Simulation summary

hybrid DFT (HSE06) run on 4H-SiC, Ag(i) defect (remark: a lower state may be missing; this method missed its lab check on levels) finished: luminescence band width at 300 K for capture of an electron by the defect with charge +2 = 0.46 eV
DD-RSH-CAM run on triclinic HfZrO4 in No. 2, Au(Hf) defect, ordered phase of the alloy finished: emission FWHM at 300 K for hole capture in charge state -2 = 0.77 eV
DD-RSH-CAM run on tetragonal ZrO2 in No. 137, Ag(Zr) defect finished: luminescence band width at 300 K for capture of an electron by the defect with charge -2 = 0.76 eV
DD-RSH-CAM run on rhombohedral BaTiO3, Sr(Ti) defect (remark: may be too deep) finished: luminescence band width at 300 K for capture of an electron by the defect with charge -1 = 0.72 eV
DD-RSH-CAM run on wurtzite AlN, Ar(i) defect (remark: the carriers may be the host's own; a lower state may be missing; not converged with the cell's size; this method missed its lab check on levels) finished: luminescence band width at 300 K for capture of an electron by the defect with charge +1 = 0.81 eV
hybrid DFT (HSE06) run on cubic ZnTe in No. 216, Ge(Te) defect finished: luminescence band width at 300 K for capture of an electron by the defect with charge -1 = 0.33 eV
hybrid DFT (HSE06) run on B-Ta2O5 in No. 15, Al(Ta) defect (remark: a charge may not be stable) finished: luminescence band width at 300 K for capture of an electron by the defect with charge -1 = 0.84 eV
DD-RSH-CAM run on corundum-type Ga2O3, Cr(Ga) defect (remark: this method missed its lab check on levels) finished: luminescence band width at 300 K for capture of an electron by the defect with charge +1 = 0.78 eV